Simulation summary

* TaMo4S6Se4 (space group P3m1): rev-vdW-DF2 atomic volume 18.8 Å³ per atom
* triclinic C10H14FeN4O12 (space group P-1), at 4 GPa: rVV10 net magnetic moment μ 0.10 μB per atom
* hexagonal Ir6MoNb (space group P-6m2), +0.8% uniaxial strain along [1-100]: revTPSS (remark: doubtful: the average over energy may be far from the value at the Fermi level itself, and can even change the other way) density of states within about 0.2 eV of the Fermi energy 0.489 states/eV per atom
* orthorhombic CoSiTi (space group Pnma), +2% uniaxial strain along [100]: LAK density of states within about 0.4 eV of the Fermi energy 0.668 states/eV per atom
* trigonal AlAsGaP (space group P3m1), +3% biaxial strain in the (0001) plane, other dimensions held: GW (G0W0@PBE) calculated band-gap energy 1.29 eV
* orthorhombic Ni5Ti (space group Cmmm), +0.75% biaxial strain in the (001) plane: HSE density of states within about 0.2 eV of the Fermi energy 0.470 states/eV per atom, E(ε) − E(0) 1.095 meV per atom, mean in-plane stress (negative in compression) 1.942 GPa
* orthorhombic CuNiS3Sb (space group P212121), +0.5% biaxial strain in the (001) plane: SevenNet-l3i5+D3(BJ) (machine-learned potential) (remark: doubtful: it relaxed to a cell whose proportions differ from the given one's by over 8%) atomic volume 17.7 Å³ per atom
* orthorhombic Ba2BiO9Pb2Sc (space group Cmmm): GGA-PBEsol E_f -1.92 eV atom⁻¹